{"formula": "Ba2NbO6Pd", "sg": "Fm-3m", "xc": "r2SCAN meta-GGA", "density of states at the Fermi level [per eV per atom]": 0.13}
{"formula": "BaCu2Ge", "sg": "Pmmn", "xc": "r2SCAN meta-GGA", "density of states at the Fermi level [per eV per atom]": 0.25}
{"formula": "CaMg3Au2", "sg": "Pmc21", "xc": "r2SCAN meta-GGA", "density of states at the Fermi level [per eV per atom]": 0.40}
{"formula": "Ga4Ni4Y3", "sg": "Immm", "xc": "r2SCAN meta-GGA", "density of states at the Fermi level [per eV per atom]": 0.60}
{"formula": "CaSe8Ti4", "sg": "R-3m", "xc": "r2SCAN meta-GGA", "density of states at the Fermi level [per eV per atom]": 0.52}
{"formula": "Pd8Pt2Zn", "sg": "C2/m", "xc": "r2SCAN meta-GGA", "density of states at the Fermi level [per eV per atom]": 1.33}
{"formula": "Au3GaInSb", "sg": "P21/m", "xc": "r2SCAN meta-GGA", "density of states at the Fermi level [per eV per atom]": 0.37}
{"formula": "La5Sb2Te2", "sg": "Cmce", "xc": "r2SCAN+rVV10", "density of states at the Fermi level [per eV per atom]": 0.69}
{"formula": "S5SeY6", "sg": "C2/m", "xc": "r2SCAN meta-GGA", "density of states at the Fermi level [per eV per atom]": 0.39}
{"formula": "Pt4CuZn8", "sg": "Pmm2", "xc": "r2SCAN meta-GGA", "density of states at the Fermi level [per eV per atom]": 0.23}
{"formula": "Cu5Y2Zn5", "sg": "Pmmm", "xc": "r2SCAN meta-GGA", "density of states at the Fermi level [per eV per atom]": 0.49}
{"formula": "Sc3Fe2Co7", "sg": "R-3m", "xc": "r2SCAN meta-GGA", "density of states at the Fermi level [per eV per atom]": 0.61}
{"formula": "Pd4Sr5", "sg": "C2/m", "xc": "r2SCAN meta-GGA", "density of states at the Fermi level [per eV per atom]": 0.33}
{"formula": "InNi4Zn", "sg": "C2/m", "xc": "r2SCAN meta-GGA", "density of states at the Fermi level [per eV per atom]": 0.68}
{"formula": "Al2Au3Pd2", "sg": "C2/m", "xc": "r2SCAN meta-GGA", "density of states at the Fermi level [per eV per atom]": 0.26}
{"formula": "HfNTiZr2", "sg": "P4/mmm", "xc": "r2SCAN meta-GGA", "density of states at the Fermi level [per eV per atom]": 1.02}
{"formula": "Al2Ru3Ti", "sg": "P4/mmm", "xc": "r2SCAN meta-GGA", "density of states at the Fermi level [per eV per atom]": 0.69}
{"formula": "Co2GaSr", "sg": "P63/mmc", "xc": "r2SCAN meta-GGA", "density of states at the Fermi level [per eV per atom]": 0.34}
{"formula": "CuZn2Al", "sg": "Pmmn", "xc": "r2SCAN meta-GGA", "density of states at the Fermi level [per eV per atom]": 0.19}
{"formula": "Ba3Bi2Pd4", "sg": "C2/m", "xc": "r2SCAN+rVV10", "density of states at the Fermi level [per eV per atom]": 0.21}
{"formula": "La4YTe7", "sg": "Cm", "xc": "r2SCAN+rVV10", "density of states at the Fermi level [per eV per atom]": 0.17}
{"formula": "AsBi2Se", "sg": "R-3m", "xc": "r2SCAN+rVV10", "density of states at the Fermi level [per eV per atom]": 0.48}
{"formula": "O8Ru2Sr", "sg": "C2/c", "xc": "r2SCAN meta-GGA", "density of states at the Fermi level [per eV per atom]": 0.53}
{"formula": "CsCl-type CdYb", "xc": "r2SCAN meta-GGA", "density of states at the Fermi level [per eV per atom]": 1.05}